Simulation summary

[SevenNet-l3i5+D3(BJ) (machine-learned potential)] GeSi₂N₄ (P2₁/m, No. 11), point defect V_Ge⁰, vs. pure elements, 28 atoms/cell: defect formation energy = 8.96 eV